When hydrolytic cleavage of the silicon–carbon bond in Si(CH<sub>2</sub>SiH<sub>3</sub>)(OH)<sub>2</sub>-CH<sub>2</sub>SiH<sub>3</sub> (a molecular model for SiC or SiCO) by liquid water (alt. to lowest path found, associative mechanism, pure H₂O, 3 additional explicit H₂O) is calculated with LC-ωPBE-D3(BJ)/SMD//B3LYP-D4 (remark: this method missed its lab check), the overall free-energy barrier ΔG‡ (25 °C, largest climb from the reactants or any earlier minimum) is 199.7 kJ mol⁻¹.

We ran DFT (r2SCAN) on polar orthorhombic (Pca21) ZrO<sub>2</sub> with Fe on 6.25% of the cation sites and compensating vacancies on 1.56% of the O sites (stress-free, one Zr<sub>30</sub>Fe<sub>2</sub>O<sub>63</sub> SQS, homogeneous ferroelectric reversal, oxygen shifting across the cation planes via the Pbcm phase) (remark: not checked against measurements) and found that its activation barrier for ferroelectric switching is 128.3 meV per formula unit, its E<sub>reversed</sub> − E<sub>initial</sub> (dopants fixed in place) is 5.5 meV per formula unit and its switched charge density along c divided by two (P<sub>s</sub>) is 69.2 μC cm⁻².

We ran harmonic transition-state theory on r²SCAN+rVV10//rev-vdW-DF2 on the dissociation of adsorbed Al(CH<sub>3</sub>)Cl into adsorbed Al(CH<sub>3</sub>) and Cl on the Al/Ir-terminated IrAl(110) surface (remark: the same calculation in rev-vdW-DF2 missed its lab check on barriers) and found that its log₁₀ of the forward rate constant k<sub>f</sub> (s⁻¹) at 200 °C is 11.0, its log₁₀ of the forward rate constant k<sub>f</sub> (s⁻¹) at 300 °C is 11.3, its log₁₀ of the forward rate constant k<sub>f</sub> (s⁻¹) at 400 °C is 11.5 and its log₁₀(k_−1/s⁻¹), reverse step, per site with θ = 1 for each reacting adsorbate, T = 300 °C is 10.8.

We ran HSE06 on r²SCAN geometries on an O atom (bonded to 2 Ga and 1 Zn; 3.15 Å from the defect) at an O vacancy (charge +2; the missing O was bonded to 2 In and 1 Zn; nearest metals In at 2.2 Å, In at 2.5 Å, Zn at 2.7 Å, Ga at 3.4 Å and Ga at 3.5 Å) in a-InGaZnO (In:Ga:Zn = 1:3:2) (remark: such values missed their lab check; a learned potential made the glass; includes a lasting rearrangement of the glass) and found that its electric quadrupole coupling constant C_Q of the O-17 nucleus is -5.10 MHz.

We ran r²SCAN+rVV10//rev-vdW-DF2 on Al(C2H5)2(acac) adsorbed on Al-terminated θ-CuAl2(001) (acac: acetylacetonate) (remark: the same calculation in rev-vdW-DF2 missed its lab check on binding energies) and found that its ΔG<sub>ads</sub> (harmonic approximation, 200 °C, 10 Pa) is -0.45 eV, its ΔG<sub>ads</sub> (harmonic approximation, 300 °C, 10 Pa) is -0.12 eV and its ΔG<sub>ads</sub> (harmonic approximation, 400 °C, 10 Pa) is 0.21 eV.

When the reaction RuI* → Ru* + I* on Ru(0001) is calculated with rev-vdW-DF2 (remark: an earlier saddle may be higher), the Ru-I separation at the saddle point for the dissociating bond is 3.01 Å, the modulus of the imaginary harmonic frequency of the transition structure on a rigid slab is 34 cm⁻¹, the q<sub>ads</sub>(TS), net Bader charge is -0.20 e and the ZPE(TS) − ZPE(reactant state) is 0.00 eV.

When a Ga atom (bonded to 4 O; 3.76 Å from the defect) at an O vacancy holding one H (charge +1; as H on metal; the missing O was bonded to 2 In, 1 Ga and 1 Zn; nearest metals In at 1.8 Å, Zn at 2.2 Å, Ga at 2.2 Å, In at 2.5 Å and Zn at 3.4 Å) in a-InGaZnO (In:Ga:Zn = 1:3:6) is calculated with DFT (r2SCAN) (remark: not checked against measurements; a learned potential made the glass; includes a lasting rearrangement of the glass; without the cell's charged background, about 0.2 eV higher per unit of positive charge; with the core hole its sign may differ), the initial-state chemical shift of the Ga 1s binding energy from its mean in the defect-free film is -0.10 eV and the Ga 1s BE shift (initial state only, same atom, defective minus pristine) is 0.33 eV.

We ran B3LYP-D4/C-PCM on the intermediate in the aqueous cleavage of the Si-N bond of Si(NH2)3-NH2 (a cluster model of silicon nitride) by water (helped by NH4⁺) (3 further explicit waters, etchant at 1 mol/L, associative path; at this point: adduct) and found that its r(Si–N_leaving) is 2.077 Å, its silicon–oxygen distance in the new bond is 1.758 Å and its angle θ between the newly formed bond and the bond to the leaving group (LG) is 176 deg.

We ran hybrid DFT (HSE06) on the point defect P<sub>Al</sub> in wurtzite AlN (P6<sub>3</sub>mc) (charge -3, spin 1/2, about C1 symmetry, nucleus: Al with 4 N at 1.85 to 1.90 Å, 4.67 Å from the atom with the most spin) (remark: this charge is never the stable one; the isotropic part lacks core polarization) and found that its ²⁷Al isotropic hyperfine coupling constant is 12.1 MHz and its ²⁷Al dipolar hyperfine coupling b (A<sub>∥</sub> = a<sub>iso</sub> + 2b) is 1.14 MHz.

We ran optB88-vdW on rev-vdW-DF2 geometries on an ordered monolayer of the thiol C11H24OS (R-SH → RS* + H*, R = 11-hydroxyundecyl, H* on a surface anion) on Al<sub>2</sub>O<sub>3</sub>(0001) (α phase, clean surface) (remark: this kind of calculation missed its lab check) and found that its SAM packing density with the lowest energy per adsorbate (2.56 vs 3.41 vs 5.11) is 5.11 molecules/nm².

When an isolated Cu adatom on C2/m-phase CuAl(11-1) with Al surface termination (lowest-energy p(1×1) displacement pattern found for the top atoms, Miller indices for β = 125°) is calculated with r²SCAN + transition-state theory with r²SCAN vibrations (remark: this method missed its lab check on pure metals' adatoms; its lowest form is Cu on Al's site plus Al adatom; a lower form of the defect may exist; this form of the face wouldn't be stable in equilibrium; the path runs obliquely to this direction), the log10[D<sub>d</sub> (cm²/s)] across [1-10] at T = 300 °C is -6.6, the lg(δD) for surface mass transport, δD in cm³/s, T = 100 °C, across [1-10], stoichiometric crystal is -24.8, the lg(δD) for surface mass transport, δD in cm³/s, T = 300 °C, across [1-10], stoichiometric crystal is -19.4 and the lg(δD) for surface mass transport, δD in cm³/s, T = 400 °C, across [1-10], stoichiometric crystal is -17.9.

We ran scalar-relativistic CCSD(T) on an isolated neutral Si–Br atom pair (ΔE = E<sub>pair</sub> − ΣE_atom, lowest electronic state identified) (remark: not checked against measurements) and found that its interaction energy at a separation of 1.1 Å is 63.05 eV, its interaction energy at a separation of 1.2 Å is 41.64 eV, its interaction energy at a separation of 1.3 Å is 26.47 eV, its interaction energy at a separation of 1.4 Å is 15.93 eV, its interaction energy at a separation of 1.5 Å is 8.765 eV and its interaction energy at a separation of 1.6 Å is 3.976 eV.